Calculated properties

According to VASP (RPBE), Pt/Ru(0001) at −2% strain, 250 °C, 10000 Pa (remark: counted from water less hydrogen) has an energy of adsorbed O of 2.01 eV.
According to VASP (RPBE), osmium (0001) held at 25 °C under a pressure of 1000 Pa (remark: counted from water less hydrogen) has an energy of adsorbed O of 0.07 eV.
According to our DFT code (PBE), Cu/Ru(0001) under −1% strain at 150 °C and 100 Pa (remark: counted from water less hydrogen) has an energy of adsorbed O of 0.70 eV.